Crystal  Symmetry  Case  Functional  Remark  Result
hexagonal CaRh6As4  No. 187  -  DFT-r2SCAN  -  enthalpy of formation -0.7 eV/atom
orthorhombic rubidium germanium triiodide (RbGeI3)  No. 19  -  r²SCAN and r²SCAN+rVV10  -  static ε_r 24
monoclinic Sr6Te5Se  No. 12  -  r²SCAN and r²SCAN+rVV10  -  maximum polar-mode LO frequency ω_LO 174 cm⁻¹
PdSO4  C2/c  at 300 K  DFT-r2SCAN  -  median mean free path (MFP) of heat-conducting phonons 38 nm; median v_g (heat carriers) 2.6 km/s; median relaxation time τ of the heat carriers 12 ps
monoclinic MgBe2Se3  No. 9  -  DFT-r2SCAN  -  longitudinal e_max 0.08 C m⁻²; maximum longitudinal piezoelectric strain constant 1.1 pC/N; highest shear-mode piezoelectric charge coefficient 1.8 pC/N; magnitude of the hydrostatic piezoelectric strain constant 0.4 pC/N; longitudinal g_max 16.0 mV m/N; largest electromechanical coupling k_t² 0.1 %
perovskite yttrium orthochromite  -  temp. 300 K  r²SCAN+U  -  median mean free path (MFP) of heat-conducting phonons 61 nm; median v_g (heat carriers) 3.8 km/s; median relaxation time τ of the heat carriers 14 ps
orthorhombic K2NaInP2  No. 72  -  r²SCAN+rVV10  -  vib. free energy (50 K) 28 meV/atom; vib. free energy (100 K) 24 meV/atom; vib. free energy (200 K) 3 meV/atom; vib. free energy (298 K) -29 meV/atom; vib. free energy (600 K) -171 meV/atom; vib. free energy (1000 K) -418 meV/atom
Ba2Nb5O9  P4/mmm  at 600 K  DFT-r2SCAN  metallic, and in good metals electrons carry most of the heat; by r2SCAN, their part is 31 W/(m K) at 300 K; the lattice part leaves out scattering by electrons, so may be too high  lattice contribution to the thermal conductivity 4.7 W/m-K; isotopically pure lattice thermal conductivity 4.7 W/m-K; lattice thermal conductivity at a grain size of 100 nm 3.7 W/m-K; phonon thermal diffusivity D_ph 1.6 mm²/s; isochoric heat capacity Cv 2.92 MJ/(m³ K); heat-capacity-weighted anharmonic linewidth-to-frequency ratio in percent 2.8